DFT results

crystal  space group  functional  result
K5Mo4O14F  C2/c  r2SCAN  electric field gradient V_zz at F -6.69 ×10²¹ V/m²; F quadrupolar asymmetry parameter η_Q 0.35
TiPd5Cu2  I4/mmm  r2SCAN  electric field gradient V_zz at Ti -0.78 ×10²¹ V/m²; Ti quadrupolar asymmetry parameter η_Q 0.00; unsigned quadrupole coupling constant (QCC) of Ti 4.64 MHz; highest zero-field quadrupole resonance frequency of the Ti nuclei 0.994 MHz; electric field gradient V_zz at Cu 0.19 ×10²¹ V/m²; Cu quadrupolar asymmetry parameter η_Q 0.00